Compound & Symmetry & Case & Method & Remark & Result \\
\hline
Zn$_2$AuBaGe & I4mm & - & PBEsol + spin-orbit coupling & - & electron–phonon coupling constant λ 0.43; share of the total EPC constant due to the three lowest-frequency phonon branches 42 %; superconducting critical temperature T$_c$ 0.28 K; T$_c$^aniso 0.30 K; critical temperature T$_c$ estimated with McMillan's equation 0.33 K; superconducting transition temperature from the Allen–Dynes formula 0.34 K \\
C12H8O14Sr2 & P-1 & electrons & HSE06 + spin-orbit coupling & The electrons are so heavy that they may hop rather than move in bands, which the calculation assumes & S (900 K, doping 1e+18 cm⁻³) -734 uV/K; S (900 K, doping 1e+19 cm⁻³) -535 uV/K; S (900 K, doping 1e+20 cm⁻³) -335 uV/K; S (900 K, doping 1e+21 cm⁻³) -121 uV/K \\
YB & Cmcm & - & r2SCAN+rVV10 & - & rms displacement of Y along the a axis at 298 K 0.079 Å; rms vibrational amplitude of Y in the b direction at 298 K 0.083 Å; root mean square atomic displacement (Y, ∥ c, 298 K) 0.073 Å; rms displacement of B along the a axis at 298 K 0.083 Å; rms vibrational amplitude of B in the b direction at 298 K 0.091 Å; root mean square atomic displacement (B, ∥ c, 298 K) 0.065 Å \\
NaSi & C2/c & - & HSE06 & - & high-frequency dielectric constant ε$_∞$ 7.74; n 2.78; optical anisotropy Δn 0.087; reflectance R (hν < E$_g$) 0.222; electronic polarizability volume 7.82 Å³ per formula unit \\